a-HfO2 surface covered with fluorine at 6.7 atoms/nm², reaction Mo(CO)6 → Mo(CO)5* + CO, 1.19 nm² cell
functional: r2SCAN+rVV10
remark: one patch of a glass that a learned potential made; the slab has a lower form
r(Mo–F) for the bond formed, product structure: 2.24 Å